First-principles data

Task: estimate the harmonic transition-state theory on rev-vdW-DF2 result for the dissociation of adsorbed HCN into adsorbed CN and H on the Al/Rh-terminated RhAl(110) surface (remark: this method missed its lab check on barriers).
Answer: base-10 logarithm of the forward reaction rate constant in s⁻¹ at 200 °C 6.5, base-10 logarithm of the forward reaction rate constant in s⁻¹ at 300 °C 7.9, base-10 logarithm of the forward reaction rate constant in s⁻¹ at 400 °C 8.9, log10 of the reverse rate coefficient in s⁻¹ per surface site at 300 °C, for unit coverages of the reacting species 4.8 and log10 of the reactive sticking coefficient at 300 °C 0.0